Simulation summary

compound, space group, case, theory, remark, ionization energy [eV]
(112̄0) Al₅PAsSb₃ surface, R3m, slab thickness = 4.2 Å, LDA, -, 5.47
(1 0 0) KLiS surface, P4/nmm, slab thickness = 17.1 Å, HISS, -, 5.00
(1 0 0) Sr₂MnO₃F surface, P4/nmm, slab thickness = 9.5 Å, HSE12s, not the ground state, 3.98
(1 0 0) BaSF surface, C2/m, slab thickness = 8.8 Å, vdW-DF3-opt1, -, 3.39
(0 1 0) In₄NP₂As surface, Cm, slab thickness = 6.0 Å, PBEsol, -, 5.10
HgTlCl, -, "(100)-cut slab, about 9 Å thick, orientation given in the ordered crystal's axes, with iodine in place of the outermost chlorine", PBEsol, -, 5.12
(1 0 0) Al₅P₂As₃ surface, C2, slab thickness = 13.3 Å, HSE06, -, 5.33
Ge2SeTe, -, sheet, PBEsol, doubtful, 4.16